When Ca2AlF7 (space group Pnma) is calculated with DFT (r2SCAN), the strongest infrared line wavenumber is 546 cm⁻¹, the integrated intensity of the strongest infrared absorption band is 535 km/mol, the total infrared intensity is 3070 km/mol and the maximum polar-mode LO frequency ω_LO is 705 cm⁻¹. When Bi2FeTiO6 (space group P1) is calculated with r²SCAN+U and HSE06, the strongest infrared line wavenumber is 376 cm⁻¹, the integrated intensity of the strongest infrared absorption band is 1214 km/mol, the total infrared intensity is 12329 km/mol and the maximum polar-mode LO frequency ω_LO is 692 cm⁻¹.